Computed values

* TaCoRuAl₅ (#25): GGA-PBEsol Debye characteristic temperature from elastic data 364.6 K
* CaSn₂Se₃ (#164): GGA-PBEsol Debye characteristic temperature from elastic data 264.4 K
* TiPdS₂ (#187): r²SCAN Debye characteristic temperature from elastic data 330.7 K
* Cu₂PbTe₃ (#44), at 2 GPa: GGA-PBEsol Debye characteristic temperature from elastic data 148.8 K
* Mg₂TiPN₄ (#42): MACE-MPA-0 (machine-learned potential) Debye characteristic temperature from elastic data 642.8 K
* Cs₂CuSbCl₆ (#225): GGA-PBEsol Debye characteristic temperature from elastic data 192.4 K, elastic tensor component C11 53.91 GPa, elastic tensor component C12 24.68 GPa, elastic tensor component C13 30.71 GPa, elastic tensor component C33 46.79 GPa, elastic tensor component C44 14.52 GPa
* SrSbO₃ (#12): GGA-PBEsol Debye characteristic temperature from elastic data 391.2 K
* ScTiNi (Pnma): r²SCAN Debye characteristic temperature from elastic data 383.1 K